the Ni3Ti/Al2O3 interface was studied in r2SCAN (remark: a learned potential made the glass), where its Φ_m of the separated electrode equals 4.015 eV and its work of adhesion W_ad for rigid separation equals 2.022 J m⁻².
Within r2SCAN with hybrid band edges, amorphous Zn0.8Si0.2O0.87N0.22 on GaN (remark: a learned potential made the glass; this method failed a lab check: barrier for electrons) is found to have a conduction-band edge of Zn0.8Si0.2O0.87N0.22 above that of GaN of 0.529 eV.
Within r2SCAN+rVV10, the BAs(111)B [F-43m]/La2O3(0001) [P-3m1] interface is found to have an ideal work of separation of 1.29 J m⁻², a shortest interatomic distance across the interface of 1.34 Å and an interfacial dipole energy of 1.97 eV.
Within r2SCAN+rVV10, the Zn3Mo2O9(001) [P21/m]/CdSe(11-20) [P63mc] interface is found to have an ideal work of separation of 0.70 J m⁻², a shortest interatomic distance across the interface of 2.27 Å and an interfacial dipole energy of 1.38 eV.
Within r2SCAN+rVV10, the Cs(110) [Im-3m]/AlAs(110) [F-43m] interface is found to have a shortest interatomic distance across the interface of 3.50 Å and an interfacial dipole energy of -2.05 eV.
ScAl3(110) [Pm-3m]/SmSI(0001) [R-3m] was studied in r2SCAN+rVV10 with HSE06 band edges (remark: this method failed a lab check: a barrier's change between two metals on one substrate; 4f levels left out), where its barrier height Φ_Bn equals 0.40 eV and its barrier height Φ_Bp equals 2.78 eV.
AlInN2(110) [Pmc21] [wurtzite (10-10)]/HfZrO4(101) [P-1] [baddeleyite (-101)] was studied in r2SCAN+rVV10 with HSE06 band edges, where its valence-band edge of AlInN2 above that of HfZrO4 equals 1.01 eV and its conduction-band edge of AlInN2 above that of HfZrO4 equals -1.85 eV.
Within r2SCAN+rVV10 with HSE06 band edges, Co2FeAl(100) [Fm-3m]/InGaN2(100) [Pmc21] [wurtzite (11-20)] (remark: this method failed a lab check: a barrier's change between two metals on one substrate) is found to have a barrier height Φ_Bn of -0.17 eV and a barrier height Φ_Bp of 1.76 eV.
the Nb2Se(100) [C2/m]/SrSb2O6(11-20) [P-31m] interface was studied in r2SCAN+rVV10, where its shortest interatomic distance across the interface equals 1.91 Å and its interfacial dipole energy equals -0.57 eV.
P63/mmc MnAs(10-10) on Fm-3m Mg2Si(111) was studied in r2SCAN+rVV10 (remark: this method failed a lab check: work of separation), where its ideal work of separation equals 0.91 J m⁻².
Within HSE06 + SOC, AlAs0.5Sb0.5/In0.5Al0.5As on InP(001) is found to have a conduction-band edge of In0.5Al0.5As above that of AlAs0.5Sb0.5 of -0.400 eV, a valence-band edge of AlAs0.5Sb0.5 above that of In0.5Al0.5As of 0.263 eV, a calculated energy gap of AlAs0.5Sb0.5 of 1.566 eV and a calculated energy gap of In0.5Al0.5As of 1.429 eV.
a La/CdZnTe2(110) stack was studied in r2SCAN, where its γ_int equals -3.42 J m⁻².
the RbH(100) [Fm-3m]/ZnS(100) [F-43m] interface was studied in r2SCAN+rVV10, where its ideal work of separation equals 0.71 J m⁻², its shortest interatomic distance across the interface equals 1.61 Å and its interfacial dipole energy equals -1.58 eV.
the ScB12(100) [Fm-3m]/Ba4As2O(001) [I4/mmm] interface was studied in r2SCAN+rVV10 (remark: this method failed a lab check: work of separation), where its ideal work of separation equals 1.65 J m⁻².
I4/mcm Cr5B3(001) on Pnnm NiSb2(010) was studied in r2SCAN+rVV10, where its ideal work of separation equals 3.42 J m⁻², its shortest interatomic distance across the interface equals 2.48 Å and its contact potential V_c equals -0.32 eV.
the MgAu(111) [Pm-3m]/MnTe(10-10) [P63/mmc] interface was studied in r2SCAN+rVV10 (remark: this method failed a lab check: work of separation), where its ideal work of separation equals 0.94 J m⁻².
Within r2SCAN with HSE06 band edges, a Ti2In5/Ge(100) stack (remark: this method failed its lab check) is found to have a barrier height Φ_Bn of 0.43 eV and a barrier height Φ_Bp of 0.22 eV.
Within r2SCAN+rVV10 with HSE06 band edges, Im-3 IrP3(100) on P4/nmm SrTiN2(001) is found to have a valence-band edge of IrP3 above that of SrTiN2 of 1.02 eV and a conduction-band edge of IrP3 above that of SrTiN2 of -0.20 eV.
Within r2SCAN with HSE06 band edges, the ScZn/Al2O3 interface (remark: a learned potential made the glass; doubtful) is found to have a barrier height Φ_Bp of 4.758 eV.
Within r2SCAN+rVV10 with HSE06 band edges, HfSi2(010) [Cmcm]/KCuO2(010) [Cmcm] (remark: this method failed a lab check: a barrier's change between two metals on one substrate) is found to have a barrier height Φ_Bn of 0.44 eV and a barrier height Φ_Bp of 2.51 eV.
Within r2SCAN+rVV10, the MgV2O6(001) [C2/m]/GeTe(11-20) [R3m] interface is found to have an ideal work of separation of 0.55 J m⁻², a shortest interatomic distance across the interface of 1.81 Å and an interfacial dipole energy of -0.33 eV.
the crystalline Hf3TiC4/ZrO2 interface, with 4.5 interfacial O atoms per nm² was studied in r2SCAN (remark: a learned potential made the glass; this method failed its lab check), where its gate electrode EWF equals 3.324 eV.
Within HSE06, substitutional N on the Si site at the C49-TiSi2(021)/Si(110) interface (1.19 × 10¹⁴ atoms per square centimeter) (remark: another sort of site lies lower; the contact is strongly strained; a lone dopant may differ; an idealized interface; the same calculation in r2SCAN failed its lab check) is found to have an E(Si site, 3rd atomic layer of Si) − E(main interface site) of 1.78 eV, a ΔE vs. main interface site (Si site, atomic layer 1 of Si) of -0.04 eV, an E_rel of the interface interstitial vs. the main interface site of -0.80 eV and a −E_seg for a dopant on the Si site in bulk C49-TiSi2, with E_seg = E(main interface site) − E(bulk) of 2.08 eV.
the La/Al2O3 interface was studied in r2SCAN (remark: a learned potential made the glass; this method failed a lab check: effective work function on HfO₂), where its gate electrode EWF equals 3.468 eV.